With HSE06 on r2SCAN geometries, we obtain for the twinned slab bounded by two (111) twin boundaries three interplanar spacings apart in carbon (space group Fd-3m, #227) (both interfaces combined, period 49 Å) (remark: not checked against measurements; a shift away from the gap comes only from the repetition) a calculated bandgap narrowing of -0.007 eV, a valence-band offset relative to the perfect crystal (positive when the edge is higher) of 0.034 eV and a ΔE$_c$ relative to the perfect crystal (positive = higher in energy) of 0.041 eV. With r2SCAN, we obtain for the I$_2$ stacking fault on (0001) in gallium nitride (space group P6$_3$mc, #186) (ε$_∥$ = −2% (biaxial, in-plane, tension positive), repeat distance 47 Å) (remark: not checked against measurements) a calculated bandgap narrowing of 0.042 eV, a valence-band offset relative to the perfect crystal (positive when the edge is higher) of 0.019 eV and a ΔE$_c$ relative to the perfect crystal (positive = higher in energy) of -0.024 eV. Calculations on the inclusion of four cubically stacked layers on (0001) in GaP (space group P63mc) (both faces together, repeated every 57 Å) with TASK on r2SCAN geometries (remark: not checked against measurements; a shift away from the gap comes only from the repetition) yield a calculated bandgap narrowing of -0.023 eV, a valence-band offset relative to the perfect crystal (positive when the edge is higher) of -0.011 eV and a ΔE$_c$ relative to the perfect crystal (positive = higher in energy) of 0.012 eV. With TASK on r2SCAN geometries, we obtain for the shifted (110) antiphase boundary in indium arsenide (space group F-43m, #216) (after in-plane rigid-body translation from the ideal structure, repeat period 30 Å) (remark: not checked against measurements; a shift away from the gap comes only from the repetition) a calculated bandgap narrowing of 0.085 eV, a valence-band offset relative to the perfect crystal (positive when the edge is higher) of 0.154 eV and a ΔE$_c$ relative to the perfect crystal (positive = higher in energy) of 0.068 eV. With r2SCAN, we obtain for the intrinsic stacking fault on (111) in SiC (space group F-43m) (under 2% tensile biaxial strain in the plane, repeated every 50 Å) (remark: not checked against measurements; a shift away from the gap comes only from the repetition; not converged with the faults' spacing) a calculated bandgap narrowing of -0.003 eV, a valence-band offset relative to the perfect crystal (positive when the edge is higher) of 0.014 eV and a ΔE$_c$ relative to the perfect crystal (positive = higher in energy) of 0.017 eV. With r2SCAN, we obtain for the ISF lying in the (111) plane of indium antimonide (space group F-43m, #216) (ε$_{xx}$ = ε$_{yy}$ = +2% with x and y in the plane, one per 52 Å in a periodic cell) (remark: not checked against measurements) a calculated bandgap narrowing of 0.162 eV, a valence-band offset relative to the perfect crystal (positive when the edge is higher) of 0.151 eV and a ΔE$_c$ relative to the perfect crystal (positive = higher in energy) of -0.011 eV. With HSE06 on r2SCAN geometries, we obtain for the four-layer ABAB-stacked (hexagonal) inclusion on (111) in gallium antimonide (space group F-43m, #216) (both interfaces combined, period 57 Å) (remark: not checked against measurements; a shift away from the gap comes only from the repetition) a calculated bandgap narrowing of 0.028 eV, a valence-band offset relative to the perfect crystal (positive when the edge is higher) of 0.045 eV and a ΔE$_c$ relative to the perfect crystal (positive = higher in energy) of 0.017 eV. With r2SCAN, we obtain for the extrinsic stacking fault (ESF) on (0001) in boron nitride (space group P6$_3$mc, #186) (image separation of 53 Å) (remark: not checked against measurements) a calculated bandgap narrowing of 0.246 eV, a valence-band offset relative to the perfect crystal (positive when the edge is higher) of 0.005 eV and a ΔE$_c$ relative to the perfect crystal (positive = higher in energy) of -0.241 eV. Calculations on the ISF lying in the (111) plane of zinc selenide (space group F-43m, #216) (ε$_⊥$ = +3% (tension positive), energies as enthalpies at the resulting constant normal stress, period 47 Å) with HSE06 on r2SCAN geometries (remark: not checked against measurements; a shift away from the gap comes only from the repetition) yield a calculated bandgap narrowing of -0.001 eV, a valence-band offset relative to the perfect crystal (positive when the edge is higher) of 0.005 eV and a ΔE$_c$ relative to the perfect crystal (positive = higher in energy) of 0.006 eV. With TASK on r2SCAN geometries, we obtain for the (111) coherent twin boundary in cadmium telluride (space group F-43m, #216) (ortho-twin, one boundary per 34 Å) (remark: not checked against measurements; a shift away from the gap comes only from the repetition) a calculated bandgap narrowing of -0.005 eV, a valence-band offset relative to the perfect crystal (positive when the edge is higher) of 0.002 eV and a ΔE$_c$ relative to the perfect crystal (positive = higher in energy) of 0.007 eV. With TASK on r2SCAN geometries, we obtain for the (111) coherent twin boundary in boron arsenide (space group F-43m, #216) (rotation twin, in-plane biaxial strain of −2%, repeat distance 36 Å along the normal) (remark: not checked against measurements; a shift away from the gap comes only from the repetition) a calculated bandgap narrowing of -0.045 eV, a valence-band offset relative to the perfect crystal (positive when the edge is higher) of 0.021 eV and a ΔE$_c$ relative to the perfect crystal (positive = higher in energy) of 0.066 eV. Calculations on the extrinsic stacking fault (ESF) on (111) in aluminum nitride (space group F-43m, #216) (image separation of 48 Å) with TASK on r2SCAN geometries (remark: not checked against measurements) yield a calculated bandgap narrowing of 0.162 eV, a valence-band offset relative to the perfect crystal (positive when the edge is higher) of 0.149 eV and a ΔE$_c$ relative to the perfect crystal (positive = higher in energy) of -0.013 eV. With HSE06 on r2SCAN geometries, we obtain for the IDB* inversion domain boundary on (10-10) in zinc oxide (space group P6$_3$mc, #186) (normal strain of −3% across the plane (negative = compressive), σ$_⊥$ held at the resulting value and its work included, one per 30 Å in a periodic cell) (remark: not checked against measurements; a shift away from the gap comes only from the repetition) a calculated bandgap narrowing of -0.009 eV, a valence-band offset relative to the perfect crystal (positive when the edge is higher) of 0.004 eV and a ΔE$_c$ relative to the perfect crystal (positive = higher in energy) of 0.014 eV. With r2SCAN, we obtain for the I$_2$ stacking fault on (0001) in zinc sulfide (space group P6$_3$mc, #186) (image separation of 50 Å) (remark: not checked against measurements; a shift away from the gap comes only from the repetition) a calculated bandgap narrowing of 0.012 eV, a valence-band offset relative to the perfect crystal (positive when the edge is higher) of -0.001 eV and a ΔE$_c$ relative to the perfect crystal (positive = higher in energy) of -0.013 eV. Calculations on the I2 stacking fault on (0001) in InN (space group P63mc) (under 2% tensile biaxial strain in the plane, repeated every 51 Å) with HSE06 on r2SCAN geometries (remark: not checked against measurements) yield a calculated bandgap narrowing of 0.064 eV, a valence-band offset relative to the perfect crystal (positive when the edge is higher) of 0.022 eV, a ΔE$_c$ relative to the perfect crystal (positive = higher in energy) of -0.042 eV and a calculated E$_g$ without the fault of 0.573 eV. With HSE06 on r2SCAN geometries, we obtain for the (111) coherent twin boundary in aluminum antimonide (space group F-43m, #216) (rotational twin, 3% compressive strain normal to the plane, including the work against the corresponding constant stress, periodic images 34 Å apart) (remark: not checked against measurements; a shift away from the gap comes only from the repetition) a calculated bandgap narrowing of 0.001 eV, a valence-band offset relative to the perfect crystal (positive when the edge is higher) of -0.003 eV and a ΔE$_c$ relative to the perfect crystal (positive = higher in energy) of -0.004 eV. With HSE06 on r2SCAN geometries, we obtain for the coherent twin boundary on (111) in BeSe (space group F-43m) (a rotation twin, repeated every 36 Å) (remark: not checked against measurements; a shift away from the gap comes only from the repetition) a calculated bandgap narrowing of -0.044 eV, a valence-band offset relative to the perfect crystal (positive when the edge is higher) of 0.009 eV and a ΔE$_c$ relative to the perfect crystal (positive = higher in energy) of 0.053 eV. With HSE06 on r2SCAN geometries, we obtain for the growth-type intrinsic stacking fault (I1) on (0001) in beryllium oxide (space group P6$_3$mc, #186) (ε$_∥$ = −2% (biaxial, in-plane, tension positive), repeat distance 51 Å) (remark: not checked against measurements) a calculated bandgap narrowing of 0.026 eV, a valence-band offset relative to the perfect crystal (positive when the edge is higher) of 0.017 eV, a ΔE$_c$ relative to the perfect crystal (positive = higher in energy) of -0.008 eV and a calculated E$_g$ without the fault of 9.871 eV. Calculations on the growth-type intrinsic stacking fault (I1) on (0001) in gallium arsenide (space group P6$_3$mc, #186) (image separation of 49 Å) with HSE06 on r2SCAN geometries (remark: a shift away from the gap comes only from the repetition; may be wrong, to judge by measurements) yield a calculated bandgap narrowing of -0.001 eV, a valence-band offset relative to the perfect crystal (positive when the edge is higher) of -0.006 eV and a ΔE$_c$ relative to the perfect crystal (positive = higher in energy) of -0.005 eV. With HSE06 on r2SCAN geometries, we obtain for the ISF lying in the (111) plane of aluminum arsenide (space group F-43m, #216) (image separation of 46 Å) (remark: a shift away from the gap comes only from the repetition) a calculated bandgap narrowing of -0.006 eV, a valence-band offset relative to the perfect crystal (positive when the edge is higher) of 0.027 eV and a ΔE$_c$ relative to the perfect crystal (positive = higher in energy) of 0.034 eV. Calculations on the ISF lying in the (111) plane of indium phosphide (space group F-43m, #216) (ε$_∥$ = −2% (biaxial, in-plane, tension positive), repeat distance 48 Å) with r2SCAN (remark: not checked against measurements; a shift away from the gap comes only from the repetition) yield a calculated bandgap narrowing of -0.003 eV, a valence-band offset relative to the perfect crystal (positive when the edge is higher) of 0.008 eV and a ΔE$_c$ relative to the perfect crystal (positive = higher in energy) of 0.010 eV. With r2SCAN, we obtain for the I$_2$ stacking fault on (0001) in cadmium sulfide (space group P6$_3$mc, #186) (ε$_∥$ = −2% (biaxial, in-plane, tension positive), repeat distance 48 Å) (remark: not checked against measurements) a calculated bandgap narrowing of 0.014 eV, a valence-band offset relative to the perfect crystal (positive when the edge is higher) of 0.002 eV and a ΔE$_c$ relative to the perfect crystal (positive = higher in energy) of -0.011 eV. With TASK on r2SCAN geometries, we obtain for the shifted (110) antiphase boundary in aluminum phosphide (space group F-43m, #216) (after in-plane rigid-body translation from the ideal structure, repeat period 30 Å) (remark: not checked against measurements; a shift away from the gap comes only from the repetition) a calculated bandgap narrowing of 0.180 eV, a valence-band offset relative to the perfect crystal (positive when the edge is higher) of 0.216 eV and a ΔE$_c$ relative to the perfect crystal (positive = higher in energy) of 0.036 eV. With TASK on r2SCAN geometries, we obtain for the (111) coherent twin boundary in beryllium telluride (space group F-43m, #216) (ortho-twin, one boundary per 36 Å) (remark: not checked against measurements; a shift away from the gap comes only from the repetition) a calculated bandgap narrowing of -0.039 eV, a valence-band offset relative to the perfect crystal (positive when the edge is higher) of 0.009 eV and a ΔE$_c$ relative to the perfect crystal (positive = higher in energy) of 0.047 eV. Calculations on the (111) coherent twin boundary with an anion twin plane in lead selenide (space group Fm-3m, #225) (image separation of 28 Å) with HSE06 on r2SCAN geometries (remark: not checked against measurements) yield a calculated bandgap narrowing of 0.082 eV, a valence-band offset relative to the perfect crystal (positive when the edge is higher) of 0.039 eV, a ΔE$_c$ relative to the perfect crystal (positive = higher in energy) of -0.043 eV and a calculated E$_g$ without the fault of 0.786 eV. Calculations on the (111) coherent twin boundary in zinc telluride (space group F-43m, #216) (rotational twin, 3% compressive strain normal to the plane, including the work against the corresponding constant stress, periodic images 34 Å apart) with r2SCAN (remark: not checked against measurements; a shift away from the gap comes only from the repetition) yield a calculated bandgap narrowing of -0.015 eV, a valence-band offset relative to the perfect crystal (positive when the edge is higher) of -0.008 eV and a ΔE$_c$ relative to the perfect crystal (positive = higher in energy) of 0.007 eV. Calculations on the extrinsic stacking fault (ESF) on (0001) in germanium (space group P6$_3$/mmc, #194) (image separation of 56 Å) with r2SCAN (remark: not checked against measurements; a shift away from the gap comes only from the repetition) yield a calculated bandgap narrowing of -0.028 eV, a valence-band offset relative to the perfect crystal (positive when the edge is higher) of -0.020 eV and a ΔE$_c$ relative to the perfect crystal (positive = higher in energy) of 0.008 eV.